monoclinic dicopper tin trisulfide
functional: r²SCAN
elastic stiffness constant C44: 24.4 GPa
elastic stiffness constant C55: 25.6 GPa
elastic stiffness constant C66: 34.9 GPa
elastic stiffness constant C15: 11.8 GPa
elastic stiffness constant C25: -11.1 GPa
elastic stiffness constant C35: -0.4 GPa

tetragonal intermetallic Rh3IrGa4 (P4/mmm, no. 123), Ir-193 Moessbauer spectrometry
functional: r²SCAN
δ(Ir) relative to metallic Ir: -1.12 mm/s

tetragonal intermetallic CaPd2Sn2 (P4/nmm, no. 129)
functional: r²SCAN
unscreened free-electron (Drude) plasma energy: 5.26 eV
smallest eigenvalue of the unscreened plasma frequency tensor: 3.63 eV
lowest plasmon energy: 12.10 eV
plasmonic figure of merit −ε′/ε″ at 633 nm: 1.3
solar absorptance of an opaque sample: 31 %
T_vis of a 10 nm film: 46 %

rhombohedral RbTl2CrBr6 (rubidium thallium chromium bromide) (R-3, no. 148)
functional: r2SCAN+U+rVV10 shifted to the HSE06 gap
optical absorption edge at 1 μm⁻¹ (direct transitions only): 3.09 eV
computed absorption onset relative to the band gap: 0.42 eV
optical absorption edge at 10 μm⁻¹ (direct transitions only): 3.56 eV
absorption coefficient at 589 nm from direct transitions: 0.00 per μm
photovoltaic efficiency limit of a 0.5 μm film from direct optical transitions: 3.6 %

Mg8Ir2Cu (C2/m)
functional: r²SCAN
heat of formation: -0.22 eV atom⁻¹

hexagonal CuPtIrMg3Y3 (P-6, no. 174)
functional: r²SCAN
nearest-neighbour Mg–Cu distance: 2.68 Å
nearest-neighbour Mg–Ir distance: 2.86 Å
nearest-neighbour Mg–Pt distance: 2.86 Å
nearest-neighbour Y–Ir distance: 2.94 Å

Ti2PdPt (Cmmm)
functional: r²SCAN
absorption cross section per particle volume (C_abs/V) for a small sphere immersed in water, 400 to 700 nm: 16 μm²/μm³
absorption cross section per particle volume (C_abs/V) for a small sphere immersed in water, 700 to 1350 nm: 5.0 μm²/μm³

tetragonal intermetallic Mg2InGa (P4/mmm, no. 123)
functional: r²SCAN
ρλ figure of merit along the worst transport axis: 8.95 ×10⁻¹⁶ Ω m²